Q: What does rev-vdW-DF2 give for a parallel GaS bilayer at 50% of the interlayer displacement from AbbA BccB to AbbA CaaC stacking (with -4% biaxial strain applied, stacking notation starts at the bottom, capitals mark anions) (remark: not checked against measurements)?
A: The total energy relative to the AbbA BccB-stacked bilayer is 10.76 meV per unit cell and the spacing of the atomic planes bounding the van der Waals gap is 3.263 angstrom.

Q: What does HSE06 give for the Cr$_{\mathrm{Pb}}$ defect in Pb$_{2}$ZrTiO$_{6}$ (PZT 50/50) in R3m (at the 3a Wyckoff position with 9 O nearest neighbours, average distance 2.77 Å) (remark: a lower state may be missing; this method missed its lab check on levels)?
A: The ZPL position for electron capture by a center of charge +1 is 2.05 eV, the E$_{rel}$ (e⁻ capture at q = +1) is 1.97 eV, the avg. phonon energy (e⁻ capture at q = +1) is 46 meV and the classical activation energy for non-radiative electron capture by a centre of charge +1 is 0.00 eV.

Task: estimate the rev-vdW-DF2 on r2SCAN+rVV10 geometries result for the reaction Si-O + CH3OH → Si-OCH3 + H-O of one molecule with one Si-O bond in a-SiO$_{2}$ with OH:Si = 1:6 (Si$_{36}$O$_{75}$H$_{6}$ cell) (lowest obtained in a survey of bonds of the same type) (remark: barely checked against measurements; the glass is a bond-switching model; probably about 0.2 eV too low, to judge by coupled cluster on molecules).
Answer: reaction barrier measured from the free molecule and the empty glass 0.21 eV

Q: What does ωB97X-D3(BJ) give for the ligand-exchange pathway from Ru(CH$_{3}$)Cl$_{3}$ + Al(CH$_{3}$)$_{3}$ to Ru(CH$_{3}$)$_{2}$Cl$_{2}$ + Al(CH$_{3}$)$_{2}$Cl in the gas phase (remark: a ground state's spin is unsure)?
A: The reacting Ru-Cl bond length in reactant 1 is 2.17 angstrom, the Mayer bond order (MBO) of the reactive Ru–Cl bond in the first reactant is 1.06 and the Hirshfeld charge of Ru in the first reactant is 0.51 e.